Formula; Symmetry; Functional; Remark; Magnetization M [μ_B/atom]
orthorhombic CsAgTiF7; Cmcm; r²SCAN+U; -; 0.00
SrLu2ZnO5; P3m1; HSEsol; -; 0.00
orthorhombic LiHo(CN2)2; Pbcn; r²SCAN+rVV10; 4f moments left out; 0.00
ScTaRu2; Fm-3m; r2SCAN; -; 0.00
ErCrO4; I41/amd; r²SCAN+U; 4f moments left out; 0.17
trigonal SrV2F6; P-31m; r2SCAN; -; 0.00
tetragonal KMgSb; P4/nmm; PBE; -; 0.00
hexagonal Li2Ir; P63/mmc; r2SCAN; -; 0.00
orthorhombic Ca3TlAs; Cmcm; r2SCAN; the magnetic order is undecided; 0.17
Cu2MoSe4; I-42m; optB86b-vdW; -; 0.00
Li2Ni3Co2O8; P-1; r2SCAN; -; 0.00
monoclinic CsCaMgCl5; C2/c; r²SCAN+rVV10; -; 0.00